Computed values

PBEsol predicts that the (11-20) trigonal GaCuSSe surface (P3m1, #156) (slab thickness = 7.7 Å) has an electron affinity of 4.46 eV.